RuSn2 (I4/mcm), (100) surface, 9.5 Å film
functional: r²SCAN+SOC
vacuum work function: 4.4 eV

IrAu5 intermetallic (P-1)
functional: LDA
DOS within ~0.4 eV of EF: 0.546 states/eV per atom

Mg2CuAl intermetallic, (0001) slab, about 13 Å thick (on the ordered crystal's own axes), with Ca for the outermost Mg
functional: r2SCAN
calculated energy gap: 0.0 eV

ZrRhCuIn intermetallic (F-43m), (110) surface, 9.1 Å film
functional: r2SCAN
vacuum work function: 4.0 eV

orthorhombic Sb2S3, molybdenum at the antimony position (5-fold site), 1 in 16
functional: PBEsol+DMFT
largest screened d-shell local moment in the paramagnetic phase: 2.651 Bohr magnetons
instantaneous d-shell moment (maximum over sites): 2.919 Bohr magnetons

BaCaPb intermetallic (P4/nmm), (001) surface, 8.4 Å film
functional: r²SCAN+rVV10
remark: doubtful: it includes the strain energy of another functional's geometry
E_surf: 0.5 J m⁻²

Mo2RuNi intermetallic, (100) slab, about 8 Å thick ({110} on the underlying tetragonal axes)
functional: HSE06
DOS within ~0.2 eV of EF: 0.615 states/eV per atom

francium potassium chloride (FrKCl2) (R-3m), barium at the potassium position, 1 in 7
functional: DD-RSH-CAM
largest atomic spin magnetic moment: 0.025 Bohr magnetons